Calculated properties

* silver metaborate (space group No. 15): r2SCAN+D3(BJ) formation energy -1.63 eV per atom
* LiSc2NbO6 (space group No. 146), neutral niobium vacancy (V_Nb), cell size N_atoms = 40: LDA calculated widest gap near the Fermi level 3.168 eV, calculated gap between filled and empty levels 0.030 eV
* Ag4MoWO8 (space group No. 216): MS2 (remark: doubtful: it includes the strain energy of another functional's geometry) energy of mixing from Ag2MoO4 and Ag2WO4 in the Fd-3m structure -0.179 meV/atom
* (001)-oriented Ni3Si4 surface (space group No. 12), film 4.5 angstroms in thickness: MS-PBEl density of states within about 0.2 eV of the Fermi level 0.596 states/eV per atom
* Zr3Pt2PdAlIn2 (space group No. 38): r²SCAN bulk modulus 146 GPa
* TaMoReSe6, selenium-site arsenic (As_Se) (next to 1 Mo and 2 Re) in a sheet, substitution level 1/18: r2SCAN+D3(BJ) (remark: doubtful) ionization energy 5.46 eV
* In (space group P63/m), (10-10) surface, 10.1 Å film: PBEsol surface energy 0.38 J/m²; vs measured: In (I4/mmm): mean surface energy = 0.63 J/m² (generally measured just below melting point)
* HfZr2TiO8 (space group No. 21): LDA (remark: doubtful: it includes the strain energy of another functional's geometry) formation energy -3.71 eV per atom
* Sr2Zn4Ga3Ge (space group No. 21), neutral zinc antisite on the gallium site (Zn_Ga) (5-fold site), 30-atom simulation cell, with respect to the elemental phases: mBEEF (remark: doubtful: it includes the strain energy of another functional's geometry) formation energy 0.47 eV
* In4SeS3, ultrathin sheet: r²SCAN formation energy -0.69 eV per atom
* YCuMo2O8 (space group No. 2): HSE06 refractive index at 193 nm 2.062, extinction coefficient at 193 nm 1.442
* AuInSb (space group No. 156), neutral gold vacancy (V_Au), 27-atom simulation cell, with respect to the elemental phases: r²SCAN formation energy 0.53 eV
* Sc3FeGa3Sn2 (space group P-62m): PBEsol lowest optical phonon at the zone centre (negative if imaginary) 102.6 cm⁻¹
* stibnite diantimony trisulfide, antimony-site tantalum (Ta_Sb) (5-fold site), substitution level 1/16: rVV10 (remark: doubtful: the moment doesn't fit the electron count, so bands are partly filled on this k-mesh) net spin moment of the cell 0.672 μB, largest spin moment on one atom 0.292 μB
* HfTi5Ni4Zn2 (space group I4/mmm): PET-OMat-S (machine-learned potential) shear modulus (Hill average) 22.09 GPa, Young's modulus (Hill average) 62.89 GPa, highest zone-centre vibration of the computed cell 289.0 cm⁻¹, Poisson's ratio (Hill average) 0.423, longitudinal speed of sound in a polycrystal 4.735 km/s, transverse speed of sound in a polycrystal 1.728 km/s
* MoInO4 (space group No. 65): HISS hole mass (harmonic mean over directions) 1.328 m_e, largest spin moment on one atom 0.643 μB
* Ba2CuSi2O7 (space group No. 113), silicon-site antimony (Sb_Si), substitution level 1/8: B3LYP (remark: doubtful) calculated widest gap near the Fermi level 1.839 eV
* (110)-oriented BaGa2Ge2 surface (space group No. 63), film 12.2 angstroms in thickness: r²SCAN density of states within about 0.2 eV of the Fermi level 0.238 states/eV per atom
* (10-10)-oriented MgLaRu surface (space group No. 189), film 12.5 angstroms in thickness: r²SCAN density of states within about 0.2 eV of the Fermi level 0.505 states/eV per atom
* Sc3InAl3N7 (space group No. 8), neutral oxygen interstitial (O_i), 42-atom simulation cell, with respect to the elemental phases: HSE06 (remark: doubtful: it includes the strain energy of another functional's geometry) formation energy 0.21 eV
* InAlBi2 (space group I-42d), (110) surface, 9.3 Å film: HSE06 calculated smallest direct gap 0.904 eV
* (100)-oriented CaScTiPt2 surface (space group No. 119), film 6.6 angstroms in thickness: LDA calculated band gap 0.00 eV
* (010)-oriented CdZnSeTe surface (space group No. 9), film 8.6 angstroms in thickness: HISS electron affinity 3.53 eV
* Sc3C (space group No. 166): HISS density of states within about 0.2 eV of the Fermi level 0.791 states/eV per atom, mean Fermi velocity 2.436 10⁵ m/s
* TiIrP (space group No. 189): PET-OMat-S (machine-learned potential) formation energy -0.99 eV per atom
* ZnTiNb2O8 (space group No. 3): HSE06 calculated widest gap near the Fermi level 4.223 eV, calculated gap between filled and empty levels 4.223 eV
* Cd2SeTe (space group Pmn21), (100) surface, 8.9 Å film: PBEsol surface energy 0.28 J/m²
* Zr8Se3S (space group No. 44): PBEsol formation energy -0.98 eV per atom
* (11-20)-oriented Al2PAs surface (space group No. 187), film 9.1 angstroms in thickness: LDA (remark: doubtful: it includes the strain energy of another functional's geometry) surface energy 0.41 J/m²
* Ta2NbWC4 (space group No. 99): PET-OMAD-S (machine-learned potential) (remark: without LO-TO splitting) highest zone-center phonon 668 cm⁻¹
* Ag2HgGeS2Te2 (space group No. 42), neutral germanium vacancy (V_Ge), 32-atom simulation cell, with respect to the elemental phases: PBEsol formation energy 1.91 eV
* (101)-oriented Nb2Cu surface (space group No. 140), film 9.5 angstroms in thickness: HSE06 calculated band gap 0.00 eV